1. an O vacancy near the interface of Al2O3 on Ga-terminated GaAs(001), 1.3 Å into the amorphous Al2O3 from interface 2, the lower cation-terminated (001) face of GaAs against Al2O3, at a site bonded to 2 Al + 1 Ga: HISS (remark: one site in one model; shallow levels aren't counted; a lower structure may be missing) stable charge state at the VBM of GaAs 2 e, stable charge state at the CBM of GaAs 0.00 e